DFT results

monoclinic NiTlS in P21/c by DFT-LDA -> net moment 0.0 μB per atom
Tl24Mg3BeCl32 in Pm-3m by HSEsol -> net moment 0.0 μB per atom
tetragonal CdSr4Ba11O16 in I4/mmm by r2SCAN0 -> net moment 0.0 μB per atom
pyrite-type MgSe2 in Pa-3 by r2SCAN+rVV10 -> net moment 0.0 μB per atom
BaMoO3 in P4/mmm by r2SCAN+U -> net moment 0.0 μB per atom
orthorhombic Zn2La5O2 in Ima2 by r2SCAN+rVV10 -> net moment 0.0 μB per atom
TiW23Rh48 in Pm by r2SCAN meta-GGA -> net moment 0.0 μB per atom
CaCu4Si3 in P4/mmm by r2SCAN meta-GGA -> net moment 0.0 μB per atom
tetragonal AuScLa in P4/nmm by r2SCAN+rVV10 -> net moment 0.0 μB per atom
trigonal Ge3TeSe2 in P3m1 by HSEsol -> net moment 0.0 μB per atom
tetragonal BeZnGe2N4 in I-4 by r2SCAN meta-GGA -> net moment 0.0 μB per atom
Na4MgF6 in R-3c by r2SCAN meta-GGA -> net moment 0.0 μB per atom
orthorhombic ZnPdMg in Cmcm by r2SCAN meta-GGA -> net moment 0.0 μB per atom
monoclinic VO in C2/m by r2SCAN meta-GGA -> net moment 0.0 μB per atom
orthorhombic NpBaO4 in Pbcm by r2SCAN+U -> net moment 0.0 μB per atom
kagome FeSn in P6/mmm by r2SCAN meta-GGA -> net moment 1.2 μB per atom
monoclinic PtMnO4 in P21/c by r2SCAN meta-GGA -> net moment 0.0 μB per atom
Hg8Cd3RuTe12 in P1 by r2SCANh -> net moment 0.1 μB per atom
monoclinic Y6C3I2 in C2/m by r2SCAN meta-GGA -> net moment 0.0 μB per atom
Cs2RbYBr6 in Fm-3m by r2SCAN meta-GGA -> net moment 0.0 μB per atom
CuCoS2 in R3m by r2SCAN+rVV10 -> net moment 0.0 μB per atom
tetragonal AlUGe2 in P4/mmm by r2SCAN meta-GGA -> net moment 0.0 μB per atom
monoclinic Pt3NiSi4 in P21/m by r2SCAN meta-GGA -> net moment 0.0 μB per atom
monoclinic Y2CaTe4 in P2/m by r2SCAN+rVV10 -> net moment 0.0 μB per atom